orthorhombic YB<sub>3</sub>O<sub>6</sub> (yttrium metaborate) in Ibam, No. 72 by r2SCAN+SOC → hole effective mass (harmonic mean over directions) 2.279 m_e
corundum-type gallium sesquioxide by PBE → hole effective mass (harmonic mean over directions) 1.411 m_e
monoclinic P<sub>4</sub>Si<sub>2</sub>Sr<sub>3</sub> in C2/c, No. 15 by LDA → hole effective mass (harmonic mean over directions) 1.586 m_e
rhombohedral Al<sub>2</sub>BaO<sub>6</sub>Sn in R32, No. 155 by PBE → hole effective mass (harmonic mean over directions) 1.209 m_e
ZnCdGaAl3O8 in R3m, -1.5% biaxial strain in the (0001) plane by LDA → hole effective mass (harmonic mean over directions) 0.953 m_e
cubic strontium titanium trioxide, (001)-plane biaxial strain: +2%, cell clamped out of plane by LDA (remark: doubtful) → hole effective mass (harmonic mean over directions) 1.175 m_e
monoclinic BiSe<sub>4</sub>V in P2<sub>1</sub>/m, No. 11, relaxed from P21 by PBEsol (remark: doubtful) → hole effective mass (harmonic mean over directions) 0.643 m_e
GeSi5N8 in I-4, -1% biaxial strain in the (110) plane by LDA (remark: doubtful) → hole effective mass (harmonic mean over directions) 1.336 m_e